According to DFT-r2SCAN, the (110) surface of B2 FeRh (Pm-3m) has a work function φ of 4.8 eV.
At the r2SCAN+rVV10 level, tetragonal MgBeTe2 (I-42d, no. 122) shows a volume per atom of 27 Å3/atom.
At the r2SCAN+rVV10 level, tetragonal GeTeS (P-4, no. 81) shows a ρ of 4.54 g cm⁻³, an E_hull (compound itself excluded from the hull) of 20 meV atom⁻¹ and a cohesion energy of 3.42 eV atom⁻¹. Experimentally, GeTeS (β) has a density of 4.7 g/cm³ (after shock compression).
At the r2SCAN+U level, the (110) surface of FeMoF6 (P2/c) shows an ionization potential of 6.5 eV.
At the r2SCAN+rVV10 level, the (110) face of tetragonal LiHg2GaS4 (I-4, no. 82) shows a surface energy of 0.6 J/m^2.
According to DFT-r2SCAN, orthorhombic ZrGe3 (Pmma, no. 51) has a volume per atom of 19 Å3/atom.
According to DFT-r2SCAN, orthorhombic LaCo2Al (Pmmn, no. 59) has a ρ of 5.95 g cm⁻³, a cohesion energy of 4.44 eV atom⁻¹ and a Fermi-level density of states of 0.538 per eV per atom.
According to r2SCAN+rVV10, orthorhombic Na4MgWO6 (Fdd2, no. 43) has a ΔE_f of -2.3 eV atom⁻¹.
At the r2SCAN+rVV10 level, monoclinic Bi2TeSe6 (P21, no. 4) shows a ΔE_f of -0.2 eV atom⁻¹.
According to DFT-r2SCAN, trigonal Sr2AgCdSnBi (P3m1, no. 156) has a modulus of elasticity in shear of 25 GPa and an elastic modulus of 61 GPa.
At the DFT-r2SCAN level, orthorhombic Tc2ZnSi3 (Amm2, no. 38) shows a modulus of elasticity in shear of 168 GPa and an elastic modulus of 402 GPa.
According to r2SCAN+rVV10, tetragonal Mg5Te4S (I-4, no. 82) has a ρ of 3.58 g cm⁻³, an E_hull (compound itself excluded from the hull) of 28 meV atom⁻¹ and a cohesion energy of 3.34 eV atom⁻¹.
At the r2SCAN+rVV10 level, IrSb2O5 (Cc) shows a volume per atom of 12 Å3/atom.
At the DFT-r2SCAN level, tetragonal WGa (I4/mmm, no. 139) shows a ΔE_f of 0.1 eV atom⁻¹.
At the DFT-r2SCAN level, AlTi2N3 (R3m) shows a volume per atom of 10 Å3/atom.
According to DFT-r2SCAN, Sc4InN5 (P4/nmm) has a ρ of 5.21 g cm⁻³, an E_hull (compound itself excluded from the hull) of 41 meV atom⁻¹ and a cohesion energy of 5.97 eV atom⁻¹.